Simulation summary

We ran r²SCAN on InLaTe2 (space group R3m) (+2% strain applied along the [11-20] axis) (remark: without LO-TO splitting) and found that its highest-frequency Γ mode without LO–TO splitting is 130 1/cm.

We ran PBEsol on VTiGe (space group I4/mmm) (remark: without LO-TO splitting) and found that its highest-frequency Γ mode without LO–TO splitting is 326 1/cm.

When Sn4SrSe5 (space group Immm) (uniaxial ε_[010] = -3%, ε⊥ = 0) is calculated with r²SCAN (remark: without LO-TO splitting), the highest-frequency Γ mode without LO–TO splitting is 214 1/cm.

We ran r²SCAN on Ga3Sr3Ge2SbO14 (space group P321) (remark: without LO-TO splitting) and found that its highest-frequency Γ mode without LO–TO splitting is 834 1/cm.

When ordered TiSe0.5S0.5 (space group Imma) (lattice fixed to that of Zr2SeS) is calculated with r²SCAN (remark: without LO-TO splitting), the highest-frequency Γ mode without LO–TO splitting is 309 1/cm.

When TiIn2F6 (space group C2/m) ([001]–[010] shear strain: +3%) is calculated with r²SCAN (remark: doubtful: it relaxed to a cell whose proportions differ from the given one's by over 8%; without LO-TO splitting), the highest-frequency Γ mode without LO–TO splitting is 595 1/cm.

We ran r²SCAN on CrAs2 (space group C2/m) (remark: without LO-TO splitting) and found that its highest-frequency Γ mode without LO–TO splitting is 361 1/cm.

We ran PBEsol on PbSnZn2Sb4 (space group I-4) (under 1.5 GPa pressure) (remark: without LO-TO splitting) and found that its highest-frequency Γ mode without LO–TO splitting is 213 1/cm.

We ran r2SCAN+D3(BJ) on GeAsSe (space group Pnna) ((001)-plane biaxial strain: +3%, cell clamped out of plane) (remark: without LO-TO splitting) and found that its highest-frequency Γ mode without LO–TO splitting is 311 1/cm.

We ran CHGNet 0.3.0 (machine-learned potential) on Cu2Ni (space group P-3m1) (remark: without LO-TO splitting) and found that its highest-frequency Γ mode without LO–TO splitting is 209 1/cm.

We ran vdW-DF2 on AgRuLu2C (space group P4/mmm) (remark: without LO-TO splitting) and found that its highest-frequency Γ mode without LO–TO splitting is 656 1/cm.

We ran PBEsol on NiHfSrAs2 (space group I-4m2) (lattice fixed to that of SrTiNiAs2) (remark: without LO-TO splitting) and found that its highest-frequency Γ mode without LO–TO splitting is 264 1/cm.

We ran PBEsol on Na2Li2ZrO4 (space group C2/m) (remark: without LO-TO splitting) and found that its highest-frequency Γ mode without LO–TO splitting is 617 1/cm.

We ran PBEsol on Ga3CuPt2Mg3 (space group P-62m) (remark: without LO-TO splitting) and found that its highest-frequency Γ mode without LO–TO splitting is 273 1/cm.

We ran PET-MAD-S 1.6 (machine-learned potential) on Mg3Ba2Ge (space group R-3m) (remark: without LO-TO splitting) and found that its highest-frequency Γ mode without LO–TO splitting is 279 1/cm.

When RhAsSe (space group P213) is calculated with r2SCAN+D3(BJ)-ATM (remark: without LO-TO splitting), the highest-frequency Γ mode without LO–TO splitting is 279 1/cm.

When SnRbH2 (space group C2) is calculated with HSE06 (remark: without LO-TO splitting), the highest-frequency Γ mode without LO–TO splitting is 1584 1/cm.

We ran PET-OMAD-S (machine-learned potential) on Ga3BP4 (space group Pmm2) (remark: without LO-TO splitting) and found that its highest-frequency Γ mode without LO–TO splitting is 649 1/cm.

We ran HSE12s on PtAu (space group P-6m2) (remark: without LO-TO splitting) and found that its highest-frequency Γ mode without LO–TO splitting is 134 1/cm.

We ran MACE-MPA-0 (machine-learned potential) on SnPbSr2O6 (space group P21/c) (under 4 GPa pressure) (remark: without LO-TO splitting) and found that its highest-frequency Γ mode without LO–TO splitting is 666 1/cm.

We ran PET-OMat-S (machine-learned potential) on SnTi2 (space group P63/mmc) (-3% biaxial strain parallel to (0001)) (remark: without LO-TO splitting) and found that its highest-frequency Γ mode without LO–TO splitting is 285 1/cm.

We ran PBEsol on anti-Ruddlesden-Popper Ca4Sb2O (space group I4/mmm) (remark: without LO-TO splitting) and found that its highest-frequency Γ mode without LO–TO splitting is 342 1/cm.

When TaVPt6 (space group Cmmm) is calculated with r²SCAN (remark: without LO-TO splitting), the highest-frequency Γ mode without LO–TO splitting is 196 1/cm.

We ran HSE06 on HgRh2Nb (space group I4/mmm) (remark: without LO-TO splitting) and found that its highest-frequency Γ mode without LO–TO splitting is 192 1/cm.

When Ga3V2Ti (space group Cmmm) (-2.4% strain applied along the [010] axis) is calculated with r²SCAN (remark: without LO-TO splitting), the highest-frequency Γ mode without LO–TO splitting is 314 1/cm.

When BaCaBiPO6 (space group R3) is calculated with PBEsol (remark: without LO-TO splitting), the highest-frequency Γ mode without LO–TO splitting is 729 1/cm.

We ran MACE-MPA-0 (machine-learned potential) on ordered In0.5Ga0.5S (space group P21/m) (+2.4% biaxial strain parallel to (010)) (remark: without LO-TO splitting) and found that its highest-frequency Γ mode without LO–TO splitting is 375 1/cm.

When GdCuO2 (space group P63/mmc) (at 3 GPa) is calculated with PET-OMat-S (machine-learned potential) (remark: without LO-TO splitting), the highest-frequency Γ mode without LO–TO splitting is 720 1/cm.

When BaHgSe2 (space group Amm2) is calculated with r²SCAN (remark: without LO-TO splitting), the highest-frequency Γ mode without LO–TO splitting is 236 1/cm.

We ran r²SCAN on W2MnRu (space group Fm-3m) (remark: without LO-TO splitting) and found that its highest-frequency Γ mode without LO–TO splitting is 166 1/cm.

When hexagonal NbSi2 is calculated with HSE06 (remark: without LO-TO splitting), the highest-frequency Γ mode without LO–TO splitting is 407 1/cm.

When AsPO4 (space group Cmcm) is calculated with MACE-MPA-0 (machine-learned potential) (remark: doubtful: it relaxed to a cell whose proportions differ from the given one's by over 8%; without LO-TO splitting), the highest-frequency Γ mode without LO–TO splitting is 1014 1/cm.